First-principles data

InGaZnO4 quenched into the amorphous state at 270 K ps⁻¹, O atom (bonded to 1 In, 2 Ga and 1 Zn; 3.73 Å from the defect) at interstitial H (charge +1; as a hydroxyl; nearest metals Ga at 2.3 Å, Zn at 2.5 Å, Zn at 2.6 Å, Ga at 2.6 Å and Zn at 2.8 Å) by DFT-r2SCAN (remark: such values missed their lab check; a learned potential made the glass; includes a lasting rearrangement of the glass) => quadrupole coupling C_Q of ¹⁷O 3.65 MHz, field-gradient asymmetry η 0.56